Calculated properties

surface-hydroxylated anatase TiO2(001) (4.7 OH_t/nm²), N atom (in C8H25N4Ti; bonded to H, 2 C and Ti; donating an H bond to O) of reacted Ti(NMe2)4 (turned into C8H25N4Ti (with H from the slab, on O)), adsorbate coverage of 0.78 per nm² by r²SCAN+rVV10 (remark: the real surface's full reconstruction is left out; other products may be lower) → bond length N-H 1.03 Å, shortest bond length N-C 1.47 Å, longest bond length N-C 1.48 Å, bond length N-Ti 2.21 Å, hydrogen-bond length from H to its acceptor (donated to O) 1.95 Å, height above the adsorbate-free surface's top heavy atom 2.1 Å